| Crystal | Symmetry | Case | Theory | Result | observed |
|---|---|---|---|---|---|
| YKTe2 | R-3m, no. 166 | - | r2SCAN | E_form -1.67 eV/atom | - |
| Al2Ir3Rh3Ca4 | P-6m2, no. 187 | - | r2SCAN | cell volume per atom 17.7 A^3/atom | - |
| WIn2O4 | I-42d, no. 122 | - | PBE | cell volume per atom 23.1 A^3/atom | - |
| IrTeCl | P-3 | - | r2SCAN+D4 | E_form -0.42 eV/atom | - |
| ScNi2O4 | I41/a, no. 88 | - | r2SCAN | maximum on-site magnetic moment 0.42 μB; μ_0M 0.00 T; energetic preference for ferromagnetism over the lowest-lying alternative ordering -5 meV per magnetic atom | - |
| TaLa2SbO8 | C2, no. 5 | - | PBEsol | ρ 7.17 g cm⁻³ | - |
| PtPb2I6 | C2/m, no. 12 | - | HSE06 | theoretical lowest direct bandgap 1.97 eV | - |
| HfMnRh2 | Fm-3m | - | PBEsol | ρ 11.99 g cm⁻³; total density of states (TDOS) at E_F 0.28 per eV per atom | - |
| PdF2 | Pbca, no. 61 | - | r2SCAN | net spin moment 0.00 μ_B/atom | - |
| Rb4Cr3O11 | Cm | - | r2SCAN | E_form -2.06 eV/atom | - |
| WCrGaO6 | P-421m, no. 113 | - | r2SCAN+U | theoretical lowest direct bandgap 1.82 eV | - |
| PtHg2I6 | P-1, no. 2 | - | HSE06 | theoretical lowest direct bandgap 2.37 eV | - |
| SrBCCl | Cmce, no. 64 | - | r2SCAN | E_form -1.30 eV/atom | - |
| ThB6 | Pm-3m, no. 221 | - | r2SCAN | bulk modulus B 204 GPa | - |
| NbTaMnO6 | P42nm, no. 102 | - | r2SCAN+U | ρ 6.63 g cm⁻³; energy relative to competing phases 25 meV/atom | - |
| TiSc2NiO6 | R3, no. 146 | - | r2SCAN+U | maximum on-site magnetic moment 1.69 μB; μ_0M 0.00 T; energetic preference for ferromagnetism over the lowest-lying alternative ordering -1 meV per magnetic atom | - |
| Mn2GeO4 | Pbam, no. 55 | - | PBEsol+DMFT at 600 K | relative DMFT spectral weight of the magnetic ions at the poorer gap edge (taken as 0 for no gap or a gap set by a wide band) 0.0 % | - |
| IrTiP | F-43m, no. 216 | - | r2SCAN | ρ 9.38 g cm⁻³; energy relative to competing phases 67 meV/atom; E_coh 6.12 eV/atom | - |
| FePO4 | Cmcm, no. 63 | - | r2SCAN+U+rVV10 | E_form -2.18 eV/atom | FePO4 (heterosite, Pnma): formation enthalpy = -299.6 kcal/mol |
| MnCr5As2 | P-4m2, no. 115 | - | PBE | theoretical bandgap 0.00 eV | - |
| Rb3Mn2Br7 | I4/mmm | - | r2SCAN | net spin moment 0.00 μ_B/atom | - |
| CrYbO3 | Pnma, no. 62 | - | r2SCAN+U | E_form -3.00 eV/atom | - |
| Ga4CoY | Cmcm, no. 63 | - | r2SCAN | net spin moment 0.00 μ_B/atom | - |
| Ca2Ti3O8 | C2/m | - | G0W0 from r2SCAN, before the exciton | theoretical fundamental gap from G0W0 without electron–hole interaction 4.89 eV | - |
| Ba4Mg3C8O22 | P-1, no. 2 | - | PBE0 | cell volume per atom 12.6 A^3/atom | - |
| NdSbO4 | P21/c, no. 14 | - | r2SCAN | ρ 6.85 g cm⁻³ | - |
| cubic KBH4 | F-43m | - | r2SCAN | high-frequency dielectric constant ε_∞ (r2SCAN) 2.27 | - |
| perovskite TcCaO3 | - | - | r2SCAN | maximum on-site magnetic moment 1.53 μB; μ_0M 0.00 T; energetic preference for ferromagnetism over the lowest-lying alternative ordering -241 meV per magnetic atom | - |
| Al3V(OH)12 | P1 | pair: Al V | a learned potential | minimum MLIP antisite pair formation energy (cells relaxed with the MLIP, not with DFT) -0.02 eV; ΔE of the lowest-energy other atomic arrangement vs. the reference crystal by machine-learning force field (minimal cells, or any cell if clearly more stable than the reference, MLFF-relaxed and not DFT-relaxed) -1 meV/atom | - |
| La2NbReN6 | Pc | - | HSE06 | theoretical bandgap 1.26 eV | - |
| PdCs2I6 | I4/mmm, no. 139 | spin-unpolarized | r2SCAN+rVV10 | cell volume per atom 40.2 A^3/atom | - |
| ZnNi2Co2 | I4/mmm, no. 139 | - | r2SCAN | E_form -0.07 eV/atom | - |